First-principles data

Compound; System; Method; Remark; Result
single Cu adatom on Zn_1ML/Cu(100) (pseudomorphic); -; PBEsol; "the same calculation in r2SCAN+rVV10 missed its lab check on metal adatoms; the added element's arrangement is assumed"; energy of adsorption from the free atom (negative for stable adsorption) -3.199 eV
SrTiO3 (perovskite, 4 f.u.) with 1 N-for-O and 1 F-for-O substitutions; cell relaxed to zero stress, most favorable configuration found, in space group Pm; DD-PBE0 on r²SCAN+rVV10 geometries; "not checked against measurements; functionals give different space groups"; theoretical VBM–CBM gap 2.97 eV
gas-phase reaction CH3NCCH2 → CH2CN + CH3; -; a collision-limit estimate on ωB97M(2)//PBE0-D3(BJ) with Lindemann falloff; not checked against measurements; log10(k_max / s⁻¹) at 300 °C in 100 Pa N2, with k_max an upper bound on the rate constant -4.1
a free-standing (101) film of 4 cation layers cut from polar orthorhombic (Pca21) HfO2; polar axis c, bare; r²SCAN+rVV10; not checked against measurements; "⟨dM–O⟩ for μ_2-O at the positive polar surface 1.99 Å; mean net Bader charge of O coordinated to 2 metal atoms at the positive polar face -1.26 e; ⟨dM–O⟩ for μ_3-O at the positive polar surface 2.13 Å; mean net Bader charge of O coordinated to 3 metal atoms at the positive polar face -1.32 e"
amorphous In-Ga-Zn oxide (In:Ga:Zn = 1:2:1); "In atom (neighbours O at 2.08, 2.13, 2.14, 2.18 and 2.20 Å; H at 2.09 Å; nearest metal Ga at 2.91 Å; 2.09 Å from the defect) at an O vacancy holding two H (charge +1; as H2; the missing O was bonded to 2 In, 1 Ga and 1 Zn; nearest metals Zn at 2.3 Å, In at 2.3 Å, In at 2.5 Å, Ga at 2.5 Å and In at 3.3 Å)"; HSE06 on r²SCAN geometries; "a learned potential made the glass; this form is never the stable one in HSE06"; "l = 0 component of the spin population in the atom's PAW augmentation sphere 0.016 electrons; p-projected spin density integrated over the atomic PAW sphere 0.025 electrons; local d spin magnetization in the PAW sphere 0.011 electrons"
interstitial-type H defect near the boundary of non-crystalline Al2O3 on non-crystalline InGa3Zn2O8; d = 1.4 Å from interface 2 into a-InGa3Zn2O8, bonding: 1 O (q = +1), 2 Ga (q = -1); HISS; "one site in one model; a metastable level in HSE06; the same calculation in HSE06 missed its lab check"; (0/-1) charge transition level above the VBM of amorphous InGa3Zn2O8 2.70 eV
SiCl4 on unpassivated CoSi2(111), Si-Co-Si trilayer-terminated; molecularly adsorbed at 0.91 per nm²; r²SCAN+rVV10; at best metastable, as a reacted form is lower in r2SCAN+rVV10; "adsorbate charge state from Bader charge analysis (net charge, electron gain negative) -0.04 e; adsorbate-induced work function change -0.11 eV"
one Ru atom on free-standing monolayer 1H-MoS2 with O in place of one S of the upper face; -; RPBE on r²SCAN+rVV10 geometries; the same calculation in r2SCAN+rVV10 missed its lab check; "E_ads at the most favorable site, referenced to the isolated atom, positive for binding 2.29 eV; ETS − E_free atom for penetration through the sheet 1.17 eV; energy at the most stable site relative to an adatom on the pristine sheet -0.03 eV; transition-state energy for passing through the sheet, relative to an adatom on the pristine sheet 3.43 eV"
Si–N bond cleavage by aqueous H2F3⁻ in the silicon nitride cluster model Si(NHSiH3)3-NH2; microsolvated by 3 extra waters, 1 mol/L etchant, associative route; ωB97M-V/C-PCM//B3LYP-D4; "this method missed its lab check; ωB97M-V's Si-N barriers are far below those from measured etch rates"; "Δ‡G at 25 °C (greatest increase from the reactants or any preceding local minimum) 35.8 kJ mol⁻¹; log10 of the Eyring rate constant per bond (s⁻¹) at 25 °C and 1 M etchant 6.5"
substitutional Cl at the Ir site 3.5 Å below the Si-terminated IrSi(011) surface; Cl relaxes to an off-site position, axes chosen so that b < a < c; BEEF-vdW on rescaled rev-vdW-DF2 geometries; "the same calculation in rev-vdW-DF2 missed its lab check on pure metals; a whole plane shifted sideways, so it may depend on the slab's size"; Cl-for-Ir substitutional energy with μ(Cl) = E(HCl, gas) − ½E(H2, gas) and μ(Ir) = E(solid Ir) per atom 3.94 eV
CH3CH2OH adsorbed on the W (110) facet; -; detailed balance with unit sticking on rev-vdW-DF2; this method missed its lab check on binding energies; "lg(k_des/s⁻¹) at T = 200 °C 6.6; lg(k_des/s⁻¹) at T = 300 °C 8.3; lg(k_des/s⁻¹) at T = 400 °C 9.4"
SiGe:Al (F-43m, N_Al = 8.7×10²⁰ cm⁻³, 3.7% of Si sites); neutral dopants arranged periodically in an ordered alloy, fixed undoped r2SCAN cell, without spin-orbit interaction; r2SCAN; not checked against measurements; "energy of the VBM above the Fermi level for the undoped host at the same hole concentration, assuming rigid bands 0.328 eV; DOS(EF) of the pristine host under equivalent rigid-band hole doping 4.3e+21 per eV per cm³"
adsorbed layer of oxygen atoms on the Si termination of C49-TiSi2(021) (lattice constants a < c < b); simulation cell of 1.36 nm² in the surface plane; rev-vdW-DF2; "not checked against measurements; the surface itself rearranges; may be far too high, as forms that rebuild the surface were set aside"; "average formation energy per adsorbate at a coverage of 14.7 nm⁻², relative to gas-phase O2 -3.70 eV; average formation energy per adsorbate at a coverage of 16.9 nm⁻², relative to gas-phase O2 -3.71 eV"
dissociation of adsorbed SiCl3F into adsorbed SiCl3 and an adsorbed F atom on Si-terminated PtSi(011) (axes b < a < c); -; rev-vdW-DF2; -; "r(F···Si) of the scissile bond in the transition structure 1.79 Å; imaginary frequency of the transition state (magnitude, rigid slab) 128 cm^-1; Bader charge on the adsorbate in the transition state (net) -0.50 e; zero-point energy correction to the forward activation energy -0.05 eV"
amorphous TiO2 with 4.1 OH per 100 Å² of surface; "reaction C5H13O3Si* + H* → C5H14O3Si at a full inhibitor layer of trimethoxy(propyl)silane (bound by Si(nPr)(OMe)3 + H* → SiC5H13O2* + CH4O; 2.0 per nm²), lateral cell area: 1.46 nm²"; optB88-vdW//r²SCAN+rVV10; "r2SCAN+rVV10 missed its lab check on layers' densities and losses; one patch of a glass that a learned potential made"; "ΔE‡ 0.80 eV; reaction energy with products adsorbed 0.76 eV; overall reaction energy to the desorbed, non-interacting products 2.69 eV; reaction energy for desorption of the gaseous product 1.93 eV"
amorphous In-Ga-Zn-O (In:Ga:Zn = 4:1:1); O atom (bonded to 2 In and 1 Ga at 1.80 to 2.14 Å), quenched structure 4, no defects; r2SCAN; "such values missed their lab check; a learned potential made the glass"; "NQCC C_Q for ¹⁷O 4.95 MHz; η (EFG) 0.61"
tetragonal (P42/nmc) ZrO2 with La on 12.5% of the cation sites and compensating vacancies on 3.12% of the O sites, with the dopants clustered on neighbouring sites; stress-free, Zr28La4O62 cell; r²SCAN+rVV10; "not checked against measurements; the tetragonal cell is distorted, and is tetragonal only on average; the atoms moved further after the cell was relaxed, which leaves some stress"; theoretical VBM–CBM gap (counting any defect levels) 4.23 eV
V_O–H complex near the Si(001)/HfO2 interface; 0.3 Å into the amorphous HfO2 from interface 1, the upper (001) face of Si against HfO2; HSE06; "one site in one model; the defect moves or rebonds away from this site; a nearby site is lower; the passivant doesn't stay bonded at the defect; includes a wider rearrangement of the stack; not checked against measurements"; "Eb vs. free H atom (EF = EV of Si, positive if bound) 4.80 eV; hydrogen binding energy referenced to the free atom for a Fermi level in the middle of the silicon band gap (positive when bound) 3.11 eV"
HfO2 + 6.25 at.% Sc (cation basis), orthorhombic Pbca, antipolar, with 1.56% of O sites empty to balance the dopant charge; coherent with the (001) plane of the polar phase at -3% biaxial strain, in its own most stable orientation, one SQS supercell (Hf30Sc2O63); HSE06 on r²SCAN+rVV10 geometries; not checked against measurements; "highest occupied level relative to that of the polar Pca2_1 film, aligned at the anions -0.25 eV; CBM position referenced to the CBM of the polar Pca21 film, using anion alignment -0.09 eV"
SiO2 (amorphous, surface OH: 4.1 nm⁻²); "band of the Hf-Cl stretch of Cl bonded to Hf (mixed with the torsion of OH bonded to Si; one mode per cell) at the reacting site before the step O-H* + O-HfCl3* → (O)2HfCl2* + HCl (earlier: HfCl4 binds at O-H and loses Cl as HCl), lateral cell size 1.5 nm²"; r²SCAN+rVV10; one small patch, and a learned potential made the glass; "⟨d⟩ of the stretching bonds 2.305 Å; longitudinal Cartesian force constant between the bonded atoms 16.1 eV/Å²"
amorphous In-Ga-Zn-O (In:Ga:Zn = 10:1:1); "In atom (bonded to 6 O; 2.88 Å from the defect) at interstitial H (charge -1; as H on metal; nearest metals In at 1.9 Å, In at 2.3 Å, In at 2.9 Å, Ga at 3.1 Å and Ga at 3.4 Å)"; LAK on r²SCAN geometries; "such values missed their lab check, which had only other elements; a learned potential made the glass; usually not the lowest form at this charge"; ¹¹⁵In nuclear quadrupole coupling constant (C_Q) 207 MHz
beta-Si3N4; substitutional Ca on the Si site (Ca(Si)), charge state -2, free-carrier scattering neglected, defect concentration 1 × 10²⁰ cm⁻³, directionally averaged; r²SCAN + T-matrix and Boltzmann transport; "this method missed its lab check on dopants that give free carriers; the defect's scattering is probably a little low; this method makes the pure crystal's conductivity far too high"; "κL (300 K, boundary MFP 20 nm) 15.3 W m⁻¹ K⁻¹; κL (300 K, boundary MFP 100 nm) 25.0 W m⁻¹ K⁻¹; κL (300 K, boundary MFP 1000 nm) 35.5 W m⁻¹ K⁻¹"
diamond cubic Si; Al interstitial (Al(i)); r²SCAN with HSE06 band edges; "a further charge may be stable; a charge may not be stable; a lower state may be missing"; highest stable charge state 2 e
isolated Si⁰–Au⁰ atom pair; lowest-energy electronic solution found, head-on encounter, energy as ECM; scalar-relativistic MP2; not checked against measurements; "r_min(E = 1 eV) 1.707 Å; r_min(E = 3 eV) 1.640 Å; r_min(E = 10 eV) 1.494 Å; r_min(E = 30 eV) 1.298 Å; r_min(E = 100 eV) 1.050 Å; r_min(E = 300 eV) 0.819 Å"
In_Ir defect 3.8 Å below the Ir(100) surface; -; RPBE on rescaled rev-vdW-DF2 geometries; "the same calculation in rev-vdW-DF2 missed its lab check on pure metals; the real surface reconstructs, unlike this one"; ΔE_sub (In from InH3(g) − 3/2 H2(g), Ir to Ir(s)) -0.98 eV
amorphous In-Ga-Zn-O (In:Ga:Zn = 3:1:2); "In atom (bonded to 6 O; 2.72 Å from the defect) at interstitial H (charge +1; as a hydroxyl; nearest metals Zn at 2.5 Å, In at 2.7 Å, Ga at 2.8 Å, Ga at 3.0 Å and In at 3.1 Å)"; LAK on r²SCAN geometries; "such values missed their lab check, which had only other elements; a learned potential made the glass; the structure isn't a minimum in HSE06"; ¹¹⁵In nuclear quadrupole coupling constant (C_Q) 158 MHz
HN(CH3)2 adsorbed on Si-terminated ZrSi2(021) (axes c < a < b); -; optB88-vdW//rev-vdW-DF2; the same calculation in rev-vdW-DF2 missed its lab check on binding energies; "adsorption Gibbs free energy ΔG_ads(T, p) at T = 200 °C and p = 10 Pa, harmonic approximation 0.26 eV; adsorption Gibbs free energy ΔG_ads(T, p) at T = 300 °C and p = 10 Pa, harmonic approximation 0.51 eV; adsorption Gibbs free energy ΔG_ads(T, p) at T = 400 °C and p = 10 Pa, harmonic approximation 0.77 eV"
c-In2O3; substitutional Co on the In site (Co(In)), charge +1, spin 1/2, on the In site with 6 O at a mean 2.18 Å, about S6 symmetry, nucleus: In with 6 O at 2.12 to 2.27 Å, 3.3 Å from the atom with the most spin, mean of 6 alike; HSE06; the isotropic part lacks core polarization; "isotropic hyperfine coupling constant a_iso for ¹¹⁵In 26.5 MHz; ¹¹⁵In anisotropic HF coupling A_aniso (A∥ = A_iso + 2A_aniso) 1.50 MHz"
Br in place of one Sc atom 2.6 Å below the Sc-terminated ScSi(010) surface; axes c < a < b, Br relaxes off the site; r²SCAN+rVV10 on rescaled rev-vdW-DF2 geometries; "the same calculation in rev-vdW-DF2 missed its lab check on pure metals; run without spin, though it may be magnetic; reference state: run without spin, though it may be magnetic; reference state: metastable, as a structure with a displaced host atom lies lower"; E_seg (vs. equivalent site 4.8 Å deep, negative when this site is preferred) 0.04 eV
gas-phase reaction SeMe(NEt2) → SeMe + NEt2; -; ωB97M-V//PBE0-D3(BJ); not checked against measurements; "bond strength as the dissociation enthalpy at T = 298 K 191.9 kJ mol⁻¹; ΔG (298 K, 1 bar) 139 kJ mol⁻¹; ΔG (500 K, 1 bar) 102 kJ mol⁻¹; ΔG (700 K, 1 bar) 66 kJ mol⁻¹"
gas-phase reaction Cu(triaz) → Cu + triaz; triaz: 1,3-diisopropyltriazenido; a collision-limit estimate on ωB97M-V//PBE0-D3(BJ); not checked against measurements; "upper-limit estimate of log10(k∞ / s⁻¹) at T = 200 °C -12.4; upper-limit estimate of log10(k∞ / s⁻¹) at T = 300 °C -7.3; upper-limit estimate of log10(k∞ / s⁻¹) at T = 400 °C -3.6"
gaseous Si2H5Cl; name: chlorodisilane; ωB97M-V//ωB97X-D3(BJ); -; "Si 3p character of the added electron's orbital in the geometry-optimised anion 54 %; Si 3s character of the added electron's orbital in the geometry-optimised anion 18 %; Cl 3p character of the added electron's orbital in the geometry-optimised anion 15 %; H 1s character of the added electron's orbital in the geometry-optimised anion 7 %; proportion of the added electron's orbital lying outside the occupied shells of the free atoms at the optimized anion geometry 4 %; root-mean-square radius of the excess electron's orbital at the optimized anion geometry 2.3 Å"